GeSi2 (P-3m1) / r²SCAN / lattice parameter along the a axis: 3.881 Å / c lattice constant: 19.26 Å / crystal density: 3.406 g/cc / mean NN distance: 2.378 Å
Ni7Pd9 (I4/mmm) / DFT-LDA (remark: doubtful) / calculated electronic band gap: 0.0 eV
RhMnNi2Se8 (C2/m), at 4 GPa / GGA-PBEsol (remark: not the ground state) / calculated electronic band gap: 0.0 eV
LuGaO3 (Pm-3m) / r²SCAN / electron effective mass m*: 0.50 m_0
Mn3IrRhTe8 (Cm), at p = 4 GPa / GGA-PBEsol / N(E) within ~0.4 eV of EF: 0.658 states/eV per atom / degree of spin polarisation around EF: -5.92 % / largest local magnetic moment (spin contribution): 3.144 μB
PbSi5Ge6 (P3m1), at p = 1 GPa / r²SCAN / atomic volume: 22 Å^3/atom
Al2SeSCl2 (Pm), +1.2% uniaxial strain along [010] / HSE06+D3 / distance from sulfur to the furthest atom in its first coordination sphere: 2.323 Å / average lateral strain: -0.261 %
Hf3TiSe5Te3 (P3m1), +2.4% uniaxial strain along [1-100], other dimensions held / TASK / N(E) within ~0.4 eV of EF: 0.225 states/eV per atom
Pt2Ni2GeSi (P4mm) / r²SCAN / wavenumber of the lowest-lying optical phonon at the Brillouin zone centre (negative if imaginary): 86.00 cm^-1
BaAg2ZnPb (Imm2) / r²SCAN / heat of formation: -0.3 eV/atom
LuTaO4 (Cmc21), +3% [001] uniaxial strain / LAK / hole effective mass (harmonic mean over directions): 2.071 m_0
ZnCdSbN3 (Cm) / SevenNet-0+D3(BJ) (machine-learned potential) / B0: 127 GPa
Cu5Si (C2/m), keeping the Cu5Ge lattice / WC / N(E) within ~0.2 eV of EF: 0.296 states/eV per atom
Cr3Hf2Ta3C8 (P2/m) / vdW-DF2 / magnetic moment: 0.3 μB/atom
CoPt7 (Fm-3m) / SevenNet-0 (machine-learned potential) / wavenumber of the lowest-lying optical phonon at the Brillouin zone centre (negative if imaginary): 42.44 cm^-1
CdTiN2 (P3m1) / r²SCAN / atomic volume: 12 Å^3/atom